Simulation summary

crystal; symmetry; system; method; remark; result
Ti2HfO5; Cc; -; r2SCAN+U; -; "highest magnetic moment on any atom 0.67 Bohr magnetons; spontaneous magnetization 0.00 T; energetic preference for ferromagnetism over the lowest-lying alternative ordering -14 meV per magnetic atom"
VN; P63/mmc; (20-21) surface; r²SCAN; -; specific surface energy 2.47 J/m2
NiCuLa2O5; C2/c; (0 0 1) slab; r2SCAN+U; may be polar; specific surface energy 1.07 J/m2
Ba2PdTeO6; I4/m; -; G0W0@r2SCAN; -; calculated minimum direct gap minus fundamental gap from G0W0, excluding exciton binding 0.14 eV
CaCuNiTe3; P21/m; -; r²SCAN; the magnetic order is undecided; "highest magnetic moment on any atom 0.24 Bohr magnetons; spontaneous magnetization 0.01 T; abs((N_↑ − N_↓)/(N_↑ + N_↓)) at EF 8 %; energetic preference for ferromagnetism over the lowest-lying alternative ordering 0.0 meV per magnetic atom"
Tc3Li6N6HF2; P63/mcm; -; r2SCAN, at 300 K with vibrations; -; V(300 K) from r2SCAN with phonon contributions 8.81 Å³ per atom
V2BiO6; P21/m; -; r²SCAN; -; net spin moment 0.11 μ_B/atom
PdFe2S4; Imma; -; r2SCAN+rVV10; -; net spin moment 0.12 μ_B/atom
InOs3Ta2; P-3m1; -; r²SCAN; -; incompressibility 268 GPa
ScVO3; R-3; -; HSE06; -; calculated energy gap 2.96 eV
HfYGe2N5; P-6m2; -; r²SCAN; -; formation energy -0.71 eV/atom
ZrFeO4; I41/a; -; r2SCAN+U; -; net spin moment 0.00 μ_B/atom